Calculated properties

- NbAl$_{3}$ (I4/mmm), substitutional Ru on the Al site, Al site, Wyckoff position 4d, Al3Ti-type (D0_22): r2SCAN (remark: not checked against measurements) relative formation energy of Ru (most stable site = 0) under extreme Al-rich conditions, at which a native defect forms at no energy cost 3.70 eV, relative formation energy of Ru (most stable site = 0) under extreme Nb-rich conditions, at which a native defect forms at no energy cost 0.00 eV, ΔE$_{f}$ relative to the most stable Ru site (midpoint chemical potentials) 1.51 eV
- Al3Ti (I4/mmm), Ru on Al's site, the 4d Al site, D022 structure: r2SCAN (remark: not checked against measurements) relative formation energy of Ru (most stable site = 0) under extreme Al-rich conditions, at which a native defect forms at no energy cost 2.60 eV, relative formation energy of Ru (most stable site = 0) under extreme Ti-rich conditions, at which a native defect forms at no energy cost 0.00 eV, ΔE$_{f}$ relative to the most stable Ru site (midpoint chemical potentials) 1.28 eV
- MoSi$_{2}$ (I4/mmm), substitutional Ru on the Mo site: RPBE (remark: not checked against measurements) relative formation energy of Ru (most stable site = 0) under extreme Mo-rich conditions, at which a native defect forms at no energy cost 0.69 eV, relative formation energy of Ru (most stable site = 0) under extreme Si-rich conditions, at which a native defect forms at no energy cost 0.00 eV, ΔE$_{f}$ relative to the most stable Ru site (midpoint chemical potentials) 0.00 eV
- ZrAl$_{3}$ (I4/mmm), substitutional Ru on the Al site, Al(4d) site in the D0_23 phase: r2SCAN (remark: not checked against measurements) relative formation energy of Ru (most stable site = 0) under extreme Al-rich conditions, at which a native defect forms at no energy cost 1.72 eV, relative formation energy of Ru (most stable site = 0) under extreme Zr-rich conditions, at which a native defect forms at no energy cost 0.00 eV, ΔE$_{f}$ relative to the most stable Ru site (midpoint chemical potentials) 0.00 eV
- RhAl (Pm-3m), Ru on Al's site: r2SCAN (remark: not checked against measurements; it's magnetic in only some functionals) relative formation energy of Ru (most stable site = 0) under extreme Rh-rich conditions, at which a native defect forms at no energy cost 1.61 eV, relative formation energy of Ru (most stable site = 0) under extreme Al-rich conditions, at which a native defect forms at no energy cost 4.88 eV, ΔE$_{f}$ relative to the most stable Ru site (midpoint chemical potentials) 3.24 eV